1. Si, substitutional bromine (Br(Si)), charge +1: GGA-PBEsol (remark: rough, as its electronic state depends on the k-points) Br-Si bond length (4 nearest Si atoms) 2.70 angstrom, radial force constant k_r between Br and each of its 4 nearest Si neighbours 0.3 eV/Å²